compound & symmetry & system & functional & surface energy σ [J/m2] \\
\hline
NbMnP & Pnma & (010) surface, 3.6 Å film & PBE & 2.36 \\